Simulation summary

At the rSCAN level, tetragonal AlAuNb2 (No. 139) shows a mean atomic volume of 16.8 Å3/atom.

At the PET-MAD-S 1.6 (machine-learned potential) level, NiAl2 (C2/m) (-1.5% biaxial strain in the (100) plane) shows a mean atomic volume of 13.0 Å3/atom.